Computed values

Crystal	Case	Theory	Remark	Mean length of the bonds involved in the stretch [Å]
Si(001)-(2×1):H surface (termination intact outside the sites involved)	band of the Ge-N stretch of NH2 bonded to Ge (mixed with the wag of NH2 bonded to Ge; the lower in wavenumber of 2 such; one mode per cell) at the reacting site after the step NH3(g) → NH2* + H* (at the two atoms of one dimer (bare Ge and bare Ge)), 2.4 nm² cell	rev-vdW-DF2	the product may have lower forms	1.875